K2NiF4-type Ca2GeO4, hole-type charge carriers | HSE06 + spin-orbit coupling | Seebeck coefficient at 300 K and a carrier concentration of 1e+18 cm⁻³: 624 μV/K | Seebeck coefficient at 300 K and a carrier concentration of 1e+19 cm⁻³: 426 μV/K | Seebeck coefficient at 300 K and a carrier concentration of 1e+20 cm⁻³: 233 μV/K | Seebeck coefficient at 300 K and a carrier concentration of 1e+21 cm⁻³: 82 μV/K
L12 Ni3Pt (Pm-3m), Pt 4f core level, reference: platinum, in space group 225 | DFT (r2SCAN) | EB referred to the Fermi level: 71.67 eV | core-level shift: 0.60 eV | initial-state shift: 0.19 eV | screening contribution to ΔEB: 0.41 eV
Ca1 Mg1 O7 Si2 Sr1 (P21, No. 4) | DFT (r2SCAN) | √⟨u_a²⟩ of Sr at 298 K: 0.085 Å | root mean square displacement (RMSD) of Sr along the crystallographic b axis at 298 K: 0.089 Å | Sr c-axis RMS displacement at 298 K: 0.093 Å | √⟨u_a²⟩ of Ca at 298 K: 0.098 Å | root mean square displacement (RMSD) of Ca along the crystallographic b axis at 298 K: 0.123 Å | Ca c-axis RMS displacement at 298 K: 0.106 Å
Ba2InGaO5 (Imma), holes | r2SCAN + spin-orbit coupling | Seebeck coefficient at 900 K and a carrier concentration of 1e+18 cm⁻³: 630 μV/K | Seebeck coefficient at 900 K and a carrier concentration of 1e+19 cm⁻³: 432 μV/K | Seebeck coefficient at 900 K and a carrier concentration of 1e+20 cm⁻³: 234 μV/K | Seebeck coefficient at 900 K and a carrier concentration of 1e+21 cm⁻³: 61 μV/K
Au1 In1 Li2 (F-43m, No. 216), hole-type charge carriers | r2SCAN + spin-orbit coupling (remark: The undoped crystal's own electrons and holes change the coefficient by 10 μV/K or more up to 10²⁰ per cm³ at 300 K, up to 10²¹ at 600 K and up to 10²¹ at 900 K, and the second set's often at heavier doping and lower temperature too. Those values, of which some even have their sign reversed, hang on the overlap, and on giving electrons and holes the same relaxation time. r2SCAN can close a real gap. HSE06 gives these bands no gap) | Seebeck coefficient at 900 K and a carrier concentration of 1e+18 cm⁻³: -1 μV/K | Seebeck coefficient at 900 K and a carrier concentration of 1e+19 cm⁻³: -1 μV/K | Seebeck coefficient at 900 K and a carrier concentration of 1e+20 cm⁻³: -1 μV/K | Seebeck coefficient at 900 K and a carrier concentration of 1e+21 cm⁻³: -2 μV/K
N12 Np1 Pa6 (R-3, No. 148), at 600 K | DFT (r2SCAN) | force from third-order IFCs as % of that from second-order IFCs at classical thermal displacements: 15 | four-phonon share of heat-carrying phonon scattering in per cent: 6 | 100 × κC/(κP + κC): 15
B1 Mn1 O4 Sr1 (Pnma, No. 62) | r2SCAN+U and HSE06 | strongest IR peak position: 1223 1/cm | intensity of the strongest infrared line: 1509 km/mol | infrared intensity sum: 5903 km/mol | frequency of the highest polar LO mode: 1333 1/cm
O2 Si1 (I-42d, No. 122) | DFT (r2SCAN) | Si phonon band center: 612 1/cm | O phonon band center: 545 1/cm